We ran HSE06+rVV10 on r2SCAN+rVV10 geometries on one Ru atom on free-standing monolayer 1H-WS2 with two S vacancies, one in each face and as close as they can be (remark: the same calculation in r2SCAN+rVV10 missed its lab check; the saddle is unconfirmed) and found that its saddle-point energy for permeation relative to the free atom is -0.86 eV and its energy relative to an adatom on the pristine sheet at the transition state for passing through is 1.36 eV.
We ran r2SCAN ΔSCF on interstitial Tc in diamond cubic Si [Fd-3m] (charge +1, atom: Si with 4 Si at 2.33 to 2.40 Å and 1 Tc at 2.43 Å, 2.4 Å from the defect) (remark: such values missed their lab check; one k-point can split like atoms by about 0.3 eV; the frozen core may make Si's shifts 10 to 20% too large) and found that its Si 2p core-level shift relative to the perfect crystal is 0.65 eV, its initial-state contribution to the Si 2p core-level shift relative to the perfect crystal is 0.81 eV and its core-hole screening component of the silicon 2p XPS chemical shift vs. the defect-free crystal is -0.16 eV.
When SnO2 (P42/mnm) with Br on 3.12% of the O sites (1.7×10²¹ cm⁻³) (periodic array of neutral dopants, at the undoped r2SCAN lattice, site symmetry m, no spin-orbit coupling) is calculated with TASK on r2SCAN geometries (remark: not checked against measurements; another form is close in energy, and other methods may prefer it), the rms electron–impurity matrix element times supercell volume at momentum transfer 0.82 Å⁻¹, 1.90 eV from the band edge is 41 eV Å³.
When K adatom on freestanding 1H-MoS2 (monolayer) with one Mo atom substituted by Nb (at its adsorption site) is calculated with r2SCAN+rVV10 (remark: this method missed its lab check), the perpendicular distance from the mid-plane of the sheet is 4.01 Å.
We ran ωB97M-V/SMD//B3LYP-D4 on the aqueous cleavage of the Sn-O bond of Sn(OH)3-OIn(OH)2(H2O) (a cluster model of an oxide of In, Ga, Zn or Sn, such as IGZO or ITO) by H2O2 (keeping its O-O bond) (3 added explicit waters, c(etchant) = 1 mol/L, via initial addition of the new group to the metal) (remark: this method missed its lab check; the metal has fewer neighbors than in many solids, so may react far more easily than its film; the metal may hold too few waters; ωB97M-V's barriers on metals are below measured ones; forms with a further bridge, which can be much lower, were left out) and found that its Gibbs free energy of activation ΔG‡ at 25 °C for the greatest climb from the reactants or any previously reached minimum is 42.7 kJ/mol and its common logarithm of the transition-state theory (TST) rate per bond per second in 1 molar etchant at 25 °C is 5.3.
When CCHC(C)CHO* on Ru(10-11) is calculated with r2SCAN+rVV10//rev-vdW-DF2 (remark: the same calculation in rev-vdW-DF2 missed its lab check), the E_form (ref. CH4(g), H2O(g), H2(g)) is 5.17 eV.
We ran HSE06 on V_O in alpha-Al2O3 [R-3c, No. 167] (ground-state structure at each charge state q) (remark: not checked against measurements) and found that its E(+/2+) - E_VBM is 3.46 eV, its pressure derivative of the (+2/+1) level position above the valence-band maximum is -19 meV/GPa and its d[EC − ε(+2/+1)]/dP is 71 meV/GPa.
When a pair of neutral W and Bi atoms in vacuum (collision: head-on, energy: CM frame, electronic state: lowest found) is calculated with scalar-relativistic CCSD(T) (remark: not checked against measurements; lacks spin-orbit coupling, which matters here; less sure, as one determinant describes the pair poorly), the r_min(E = 30 eV) is 1.595 Å.
When Sr adatom on freestanding N-doped divacancy graphene with 4 N atoms substituted at the vacancy edge is calculated with r2SCAN+rVV10 (remark: not checked against measurements; leaving the opening costs more), the ΔE‡ for passage through the sheet, relative to the landing site is 3.80 eV.
We ran detailed balance with unit sticking on r2SCAN+rVV10//rev-vdW-DF2 on CO adsorbed on the Si-terminated (10-11) surface of hexagonal MoSi2 (remark: the same calculation in rev-vdW-DF2 missed its lab check on binding energies) and found that its log₁₀ of the desorption rate coefficient in s⁻¹ at 200 °C is 1.2, its log₁₀ of the desorption rate coefficient in s⁻¹ at 300 °C is 3.7 and its log₁₀ of the desorption rate coefficient in s⁻¹ at 400 °C is 5.4.
We ran r2SCAN+rVV10 on a single W adatom on monolayer MoTe2 (unreacted with the surface) (remark: this method missed its lab check; an atom lies within the surface; rests on an intact structure that is metastable against reacting with the surface) and found that its binding energy relative to the free atom (positive = bound) is 4.99 eV.
We ran LAK on r2SCAN geometries on an O atom (bonded to 3 In; 3.96 Å from the defect) at an O vacancy holding one H (charge +1; as H on metal; the missing O was bonded to 3 In; nearest metals In at 1.6 Å, In at 2.2 Å, In at 2.4 Å, In at 3.1 Å and In at 3.8 Å) in amorphous In2O3 (remark: such values missed their lab check; a learned potential made the glass; includes a lasting rearrangement of the glass) and found that its ¹⁷O C_Q is 3.12 MHz.